[DFT-r2SCAN] orthorhombic Ga3Pt4Ba2Sb (space group C222, #21), point defect La_Ba, 1 out of 6: substitution energy = -0.81 eV
[PET-OMAD-S (machine-learned potential)] tetragonal ZnNaK2F6 (space group I4/m, #87), point defect Sr_K, 1 out of 6: substitution energy = -5.90 eV
[DFT-r2SCAN] tetragonal AuCuRb2Cl2Br4 (space group I4/mmm, #139), point defect Se_Br, 1 out of 12: substitution energy = 1.90 eV
[DFT-r2SCAN] orthorhombic PdLaMg2 (space group Cmcm, #63), point defect Pb_Mg, 1 out of 12: substitution energy = -0.60 eV